Computed values

HfNiSi4Ti2 in Pm, -3% isotropic strain within the (010) plane
functional: PBEsol
cell volume per atom: 14.0 Å3/atom

ZnSiN2 in R3m, at 5 GPa
functional: PET-OMat-S (machine-learned potential)
cell volume per atom: 10.5 Å3/atom